Calculated properties

Measurements on the (110) surface of InSb (F-43m) find an ionisation energy of 4.84 eV (single crystal, (110) face, 1x1 surface).
Q: What does TPSS give for indium(III) antimonide(110) (t_film = 4.7 Å)?
A: The ionisation energy is 4.8 eV.

Task: estimate the HSE06@PBE result for tetragonal hafnia(100) (t_film = 10.8 Å).
Answer: ionisation energy 7.1 eV

Q: What does MS2 give for the (010) surface of ScCu2InO4 (C2/m) (8.1 Å film)?
A: The ionisation energy is 4.2 eV.

Q: What does PBE+D3(BJ) give for an ultrathin sheet of palladium thiophosphate (P-3m1, No. 164) (thickness 1 layer)?
A: The ionisation energy is 6.4 eV.

Q: What does r2SCAN meta-GGA give for Ga5P3As2(100) (I-4m2, No. 119) (t_film = 4.0 Å)?
A: The ionisation energy is 5.5 eV.

Task: estimate the MS2 result for an ultrathin sheet of SnSSe (P63mc, No. 186) (thickness 1 layer) (remark: doubtful).
Answer: ionisation energy 6.5 eV

Q: What does HSE06@PBE give for HgCdS2(11-20) (P3m1, No. 156) (t_film = 8.3 Å)?
A: The ionisation energy is 6.5 eV.

Task: estimate the revPBE+D3(BJ) result for indium(III) nitride(10-10) (t_film = 12.4 Å).
Answer: ionisation energy 4.9 eV

Q: What does DFT (PBE) give for Bi4PO4Cl(010) (C2/m, No. 12) (t_film = 3.9 Å)?
A: The ionisation energy is 4.6 eV.

Task: estimate the PBEsol+D3(BJ) result for ZnMgSe2(10-10) (R-3m, No. 166) (t_film = 4.4 Å).
Answer: ionisation energy 4.6 eV

Task: estimate the DFT (PBEsol) result for B1 lithium chloride(001) (t_film = 10.3 Å).
Answer: ionisation energy 7.1 eV

Task: estimate the DFT-LDA result for AlGaInP3(11-20) (P3m1, No. 156) (t_film = 7.9 Å).
Answer: ionisation energy 5.6 eV

Task: estimate the r2SCAN meta-GGA result for ZnHgS2(11-20) (R3m, No. 160) (t_film = 4.0 Å).
Answer: ionisation energy 6.1 eV

Q: What does HSE06@PBE give for the (010) surface of monoclinic NaOH (P21/m) (8.4 Å film)?
A: The ionisation energy is 5.7 eV.

Q: What does HSE03 give for a sheet of Tl2HF (remark: doubtful)?
A: The ionisation energy is 5.0 eV.

Task: estimate the HSE06 hybrid DFT result for Al3PAs2(11-20) (P3m1, No. 156) (t_film = 6.0 Å).
Answer: ionisation energy 5.9 eV